Computed values

compound	space group	functional	formation energy from the elements [eV atom⁻¹]
Hg2ZnTe3	No. 9	r²SCAN	-0.32